Computed values

Calculations on a (100) slab of MgNi6In5 (space group C2/m) (thickness t = 19.6 Å) with DFT-r2SCAN yield a vacuum work function of 4.59 eV.

Calculations on HfZrMo4O16 (space group C2) with MACE-MPA-0 (machine-learned potential) yield a transverse elastic wave velocity in the polycrystal of 2.696 km s⁻¹ and a Debye characteristic temperature from elastic data of 376.1 K.